| Crystal | Symmetry | Method | Formation enthalpy [eV/atom] |
|---|---|---|---|
| Ga2AlAs2Bi | P3m1 | GGA-PBEsol | -0.14 |
| TiPt2Al5 | I4/mmm, tetragonal | r²SCAN | -0.74 |